r2SCAN+rVV10 gives an N atom (in C7H13N2Ti; bonded to 2 C and Ti; accepting an H bond from N) of the adsorbed product of the step N-Ti(C5H5)(NMe2)2* + NH3 → N-Ti(C5H5)(NH2)(NMe2)* + HNMe2 (earlier: TiCp(NMe2)3 binds at N-H and loses NMe2 as HNMe2) on TiN(111) slab capped by a complete layer of NH in place of the next N plane (coverage 1.08 per nm²) (remark: an idealized termination; the product may have lower forms) a bond distance R(N–C) of 1.45 Å, a bond distance R(N–Ti) of 2.00 Å, a H···acceptor distance of the hydrogen bond accepted from N of 1.80 Å and a z − z(top heavy atom of the adsorbate-free surface) of 2.6 Å. r2SCAN+rVV10 predicts that an N atom (in C4H13N2Si; bonded to 2 C and Si) of the adsorbed product of the step O-H* + SiH(NMe2)3 → O-SiH(NMe2)2* + HNMe2 on (2×1)-reconstructed Ge(100) surface with one Ge–OH and one Ge–H per dimer, all Ge–OH on the same side of the row (coverage 0.78 per nm²) (remark: the product may have lower forms) has a bond distance R(N–C) of 1.45 Å, a bond distance R(N–Si) of 1.70 Å and a z − z(top heavy atom of the adsorbate-free surface) of 1.6 Å.